First-principles data

1. NiAs-type PtSn: r²SCAN D(E) averaged from about 0.2 eV below to about 0.2 eV above E<sub>F</sub> 0.346 states/eV per atom, avg. Fermi velocity v<sub>F</sub> 10.34 10⁵ m/s, G<sub>H</sub> 48.65 GPa, Young's modulus E in the Hill approximation 131.3 GPa, elastic constant C<sub>11</sub> 187.8 GPa, elastic constant C<sub>12</sub> 133.9 GPa
2. cubic In<sub>6</sub>Ga<sub>2</sub>N (space group Fm-3m, no. 225), fixed Sc<sub>6</sub>Ga<sub>2</sub>N cell: HSE (remark: doubtful) D(E) averaged from about 0.2 eV below to about 0.2 eV above E<sub>F</sub> 0.230 states/eV per atom
3. tetragonal CdZrN<sub>2</sub> (space group I4<sub>1</sub>/amd, no. 141), fixed MgZrN<sub>2</sub> cell: GGA-PBEsol elastic constant C<sub>33</sub> 454.3 GPa, elastic constant C<sub>44</sub> 88.87 GPa, Poisson's ratio (Hill) 0.339, polycrystalline P-wave velocity 7.393 km s⁻¹, transverse acoustic velocity v<sub>T</sub> in polycrystalline form 3.645 km s⁻¹, θ<sub>D</sub> from elastic constants 543.3 K
4. trigonal ScAl<sub>3</sub>B<sub>2</sub>N<sub>6</sub> (space group P3m1, no. 156), 10 GPa: GGA-PBEsol hole effective mass (harmonic mean over directions) 0.890 m_0
5. monoclinic Sr<sub>2</sub>IrInO<sub>6</sub> (space group C2/m, no. 12), biaxial ε<sub>∥</sub> = +1.5%, (001) plane: optB88-vdW calculated electronic band gap 0.0 eV
6. tetragonal Ir<sub>8</sub>Ni (space group I4/mmm, no. 139): GGA-PBEsol calculated electronic band gap 0.0 eV
7. tetragonal Pt<sub>4</sub>NiCu<sub>5</sub> (space group P4/mmm, no. 123), biaxial ε<sub>∥</sub> = +2%, (001) plane: r²SCAN ε<sub>zz</sub> (z normal to the (001) plane) -3.523 %
8. Sr2AuGa (space group Amm2): MACE-MPA-0 (machine-learned potential) (remark: doubtful: it relaxed to a cell whose proportions differ from the given one's by over 8%) G<sub>H</sub> 10.78 GPa, Young's modulus E in the Hill approximation 28.68 GPa, Poisson's ratio (Hill) 0.330, polycrystalline P-wave velocity 2.668 km s⁻¹, transverse acoustic velocity v<sub>T</sub> in polycrystalline form 1.344 km s⁻¹, θ<sub>D</sub> from elastic constants 143.2 K
9. MgBe3S3Se (space group Pmm2): PET-OMat-S (machine-learned potential) enthalpy of formation -1.0 eV/atom
10. monoclinic disilver carbonate, uniaxially strained by +1.5% along [100], zero transverse strain: r²SCAN (remark: doubtful) hole effective mass (harmonic mean over directions) 1.154 m_0
11. tetragonal potassium pentachlorooxomolybdate(V) (space group I4mm, no. 107), uniaxially strained by -3% along [100], zero transverse strain: GGA-PBEsol total magnetic moment per atom 0.1 μ_B/atom
12. rhombohedral In<sub>3</sub>Ga<sub>4</sub>Sb<sub>3</sub>As<sub>4</sub> (space group R3m, no. 160), 1.5 GPa: GGA-PBEsol cell volume per atom 27 A^3/atom
13. monoclinic C<sub>3</sub>BrN (space group P2<sub>1</sub>/m, no. 11), 2 GPa: PET-MAD-S 1.6+D3(BJ) (machine-learned potential) cell volume per atom 16 A^3/atom
14. hexagonal Cs<sub>3</sub>Cl<sub>2</sub>Br (space group P-6m2, no. 187), [0001] axis strained uniaxially by +1.6%: DFT-LDA total energy per atom referenced to zero strain 0.799 meV/atom, σ (uniaxial, tension positive) 0.405 GPa
15. rhombohedral Mg<sub>2</sub>MoInO<sub>6</sub> (space group R3, no. 146), biaxial ε<sub>∥</sub> = +1%, (0001) plane: MACE-MPA-0 (machine-learned potential) total energy per atom referenced to zero strain 1.996 meV/atom, average in-plane stress (tensile positive) 2.733 GPa
16. monoclinic Ag<sub>5</sub>Cu<sub>3</sub> (space group P2/m, no. 10): r²SCAN enthalpy of formation 0.1 eV/atom